Calculated properties

According to B2GP-PLYP-D3(BJ)//ωB97X-D3(BJ), the gas-phase dissociation PH2(NHMe) → PH(NHMe) + H (remark: not checked against measurements) has a dissociation energy at 0 K of 3.10 eV.
At the B2GP-PLYP-D3(BJ)//ωB97X-D3(BJ) level, bond scission in a free Ru(CO)2 molecule to form Ru(CO) and CO (remark: not checked against measurements) shows a dissociation energy at 0 K of 2.09 eV.
According to CCSD(T)//ωB97X-D3(BJ), the AlI + F channel of gas-phase AlFI dissociation (remark: not checked against measurements) has a dissociation energy at 0 K of 4.71 eV.
According to B2GP-PLYP-D3(BJ)//ωB97X-D3(BJ), the gas-phase dissociation ZnEt(NiPr2) → Zn(NiPr2) + C2H5 (remark: not checked against measurements) has a dissociation energy at 0 K of 2.96 eV.
At the PBE0-D3(BJ)//ωB97X-D3(BJ) level, bond scission in a free FeCl(CO) molecule to form FeCl and CO (remark: not checked against measurements; a ground state's spin is unsure) shows a dissociation energy at 0 K of 1.69 eV.
At the CCSD(T)//ωB97X-D3(BJ) level, the gas-phase dissociation YCl3(PH3) → YCl2(PH3) + Cl (remark: not checked against measurements) shows a dissociation energy at 0 K of 5.84 eV.
According to PBE0-D3(BJ)//ωB97X-D3(BJ), the gas-phase dissociation Al(EtCp)Me2 → Al(EtCp)Me + CH3 (remark: not checked against measurements) has a dissociation energy at 0 K of 3.16 eV.
According to PBE0-D3(BJ)//ωB97X-D3(BJ), the gas-phase dissociation InBr3(NCMe) → InBr2(NCMe) + Br (NCMe: acetonitrile) (remark: not checked against measurements) has a dissociation energy at 0 K of 3.38 eV.